{"compound": "Cu(CH3C(O)CHC(CH2)O)(P(CH3)3) adsorbed on Al/Cu-terminated θ-CuAl2(101)", "method": "RPBE//rev-vdW-DF2", "remark": "the same calculation in rev-vdW-DF2 missed its lab check; some starts fell apart, so it may be short-lived", "formation energy referenced to solid Cu and gas-phase CH4, H2O, PH3 and H2 [eV]": 7.60}
{"compound": "NH2 on Rh(211) with 1.7 hfac nm⁻² preadsorbed", "system": "1.78 nm² cell, hfac: hexafluoroacetylacetonate", "method": "r2SCAN+rVV10//rev-vdW-DF2", "remark": "the same calculation in rev-vdW-DF2 missed its lab check on clean surfaces; the layer has a lower arrangement that the search missed; the search may have missed a lower arrangement of the layer; the slab's lower magnetic state isn't used", "reaction energy of formation from gaseous NH3 and gaseous H2 [eV]": -1.13}
{"compound": "RuH2(PF3) adsorbate on the Al/Ru-terminated RuAl(110) facet", "method": "optB88-vdW//rev-vdW-DF2", "remark": "the same calculation in rev-vdW-DF2 missed its lab check; a ligand is bound by another atom than usual; some starts fell apart, so it may be short-lived", "ΔEf [Ru(s), HF(g), PH3(g), H2(g) reference] [eV]": -2.69}